Computed values

Ga₆Ir₄La (#187) by r2SCAN => La 5d PDOS at E_F (states/eV/La atom) 0.44, La 4f PDOS at E_F (states/eV/La atom) 0.077, Ir 5d PDOS at E_F (states/eV/Ir atom) 0.40, Ga 4s PDOS at E_F (states/eV/Ga atom) 0.043, Ga 4p PDOS at E_F (states/eV/Ga atom) 0.27
Al₈Cu₄Nd (#139) by r2SCAN => Nd 5d PDOS at E_F (states/eV/Nd atom) 0.57, Cu 3d PDOS at E_F (states/eV/Cu atom) 0.063, Al 3p PDOS at E_F (states/eV/Al atom) 0.17
Ca₂In₈Mg (#123) by r2SCAN => Ca 3d PDOS at E_F (states/eV/Ca atom) 0.38, In 5s PDOS at E_F (states/eV/In atom) 0.12, In 5p PDOS at E_F (states/eV/In atom) 0.36
Br₂C₃Ca₃ (#63) by HSE06 => computed band gap 1.97 eV